compound, space group, system, theory, calculated minimum direct band gap [eV]
Mo3Se3S2Te, No. 1, lattice parameters set to Hf3Se3S2Te values, HSE06 hybrid DFT, 1.106
double perovskite Ba2ScNbO6, -, -, SCAN+rVV10, 3.225